DD-PBE0 on HSE06 geometries predicts that a Te substitutional next to a Sb substitutional in diamond cubic silicon (charge 0, spin 1/2, about C3v symmetry, nucleus: Sb with 3 Si at 2.54 Å and 1 Te at 3.25 Å, part of the defect, 4.05 Å from the atom with the most spin) (remark: the cell is far too small for this state) has a ¹²¹Sb nuclear quadrupole coupling constant of 192 MHz and a spin density integrated over the atom's Voronoi cell of 0.009 electrons.

LAK on r2SCAN geometries gives a Zn atom (bonded to 4 O; to 5 O without the defect; 2.55 Å from the defect) at an O vacancy (charge 0; the missing O was bonded to 2 In and 2 Zn; nearest metals In at 1.7 Å, In at 2.0 Å, Zn at 2.1 Å, Zn at 2.5 Å and In at 3.6 Å) in amorphous In-Zn mixed oxide with a molar In-to-Zn ratio of 1:1 (remark: such values missed their lab check; a learned potential made the glass) a ⁶⁷Zn quadrupolar coupling constant C_Q of 18.9 MHz.

r2SCAN+rVV10 predicts that polar Pca2₁ ZrO2 with cation-site La and anion-site Cl fractions of 6.25% and 3.12% respectively (fully relaxed Zr30La2O62Cl2 supercell, one special quasi-random structure) has a density of 6.013 g/cm³ and an effective phonon frequency of the polar modes of 287 cm-1.

GGA-PBEsol predicts that Be (beryllium) in P63/mmc, no. 194 (fully relaxed (10-10)[-12-10] shear deformation) (remark: the same calculation in r2SCAN missed its lab check) has an ideal shear strength (first maximum of the true stress) of 14.2 GPa.